Simulation summary

r2SCAN+rVV10 predicts that an Al atom (in CH3AlCl; bonded to C and Cl, and to 3 Rh of the surface) of reacted AlMe2Cl (split into CH3AlCl (on Rh) and CH3 (on Rh)) on clean Rh(111) (adsorbate coverage of 1.01 per nm²) (remark: other products may be lower) has a d(Al–C) of 1.95 Å, a d(Al–Cl) of 2.27 Å, a shortest Al–Rh bond length to the surface of 2.41 Å, a longest Al–Rh bond length to the surface of 2.86 Å and a vertical position with respect to the top non-H surface atom prior to adsorption of 2.1 Å.
r2SCAN+rVV10 predicts that an Al atom (in CH3Al; bonded to C, and to 4 W of the surface) of reacted AlMe3 (split into CH3Al (on W) and 2 × CH3 (on W)) on clean W(110) (adsorbate coverage of 0.88 per nm²) (remark: other products may be lower) has a d(Al–C) of 1.96 Å, a shortest Al–W bond length to the surface of 2.61 Å, a longest Al–W bond length to the surface of 3.05 Å and a vertical position with respect to the top non-H surface atom prior to adsorption of 2.1 Å.
r2SCAN+rVV10 gives an Al atom (bonded to 2 C, and to O of the surface) of intact adsorbed AlMe3 on dried amorphous SiO2 surface with strained, exposed Si and a free OH density of 1.4 nm⁻² (adsorbate coverage of 0.69 per nm²) (remark: one small patch, and a learned potential made the glass; the surface is metastable, as it has a lower form; partly dissociated, with a bond stretched by over 18%; at best metastable, as a reacted form is lower) a d(Al–C) of 1.94 Å, an interatomic distance of the Al-O bond (adsorbate to substrate) of 1.83 Å and a vertical position with respect to the top non-H surface atom prior to adsorption of 1.3 Å.
r2SCAN+rVV10 predicts that an Al atom (bonded to C and 2 Cl, and to N of the surface) of intact adsorbed AlMeCl2 on β-Si3N4(0001) with 6.0 NH2 and 6.0 NH per nm² (coverage 0.67 per nm²) has a d(Al–C) of 1.95 Å, a length of the shortest aluminum–chlorine bond of 2.15 Å, a longest Al–Cl bond length of 2.16 Å, an interatomic distance of the Al-N bond (adsorbate to substrate) of 1.95 Å and a vertical position with respect to the top non-H surface atom prior to adsorption of 1.9 Å.